Simulation summary

| compound | symmetry | theory | remark | formation energy from the elements [eV atom⁻¹] |
|---|---|---|---|---|
| Ga2 Sn1 Sr1 Zn1 | Imm2 | DFT (PBEsol) | - | -0.39 |
| In1 O2 Sc1 | P6₃/mmc | DFT (PBEsol) | - | -2.40 |
| Cd2 Lu1 | P6/mmm | hybrid DFT (HSE06) | doubtful: it includes the strain energy of another functional's geometry | -0.29 |
| Ru3 Sn1 Zr2 | P-3m1 | PET-OMat-S (machine-learned potential) | - | -0.60 |